Cu4Rh2Ti5Al (I4mm) by MACE-MPA-0 (machine-learned potential) => volume per atom 14.5 Å3/atom
Ba2SiSe5 (Cm) by DFT (PBEsol) => E_f -1.20 eV atom⁻¹